## MgO in the rock-salt structure with Be occupying 2 of the 16 Mg sites in the cell, most favorable arrangement found, no external stress
LDA results
remark: not checked against measurements
energy with respect to 0.875 rock-salt MgO + 0.125 wurtzite BeO: 182.4 meV per formula unit